Calculated properties

RuTi in Pm-3m, Be substituting for Ru; DFT (r2SCAN); Be Bader charge: 0.12 e; magnetic moment on the Be atom: 0 Bohr magnetons; relaxation volume ΔV_rel: -2.0 Å^3; shortest Be-Ti interatomic distance: 2.64 Å; shortest Be-Ru interatomic distance: 3.03 Å
Ta in Im-3m, Be diffusing by the vacancy mechanism, occupying the Ta lattice site, associated with a missing Ta atom; DFT (r2SCAN); q_Bader(Be) at the transition state: 0.26 e; magnetic moment of Be at the transition state: 0 Bohr magnetons; transition-state relaxation volume: -12.9 Å^3; minimum Be-Ta distance at the transition state: 2.69 Å
4H-SiC, pair made of Ga substituting for Si and Be substituting for Si, 4H polytype, charge -1, on the Si site with 4 C at 1.89 to 1.90 Å, atom: Be with 4 C at 1.82 to 2.20 Å, part of the defect; DFT (r2SCAN) (remark: the ground state's spin is unsure); net Bader charge on Be in the ground state: 1.64 e
wurtzite BeO in P6_3mc, pair made of a Be monovacancy and B substituting for Be, charge state -1; DFT (r2SCAN); q_Bader(Be) for one atom 3.3 Å from the defect center: 1.72 e; Be Bader charge averaged over 2 atoms located 3.5 Å from the center of the defect: 1.72 e; Be Bader charge averaged over 2 atoms located 3.8 Å from the center of the defect: 1.72 e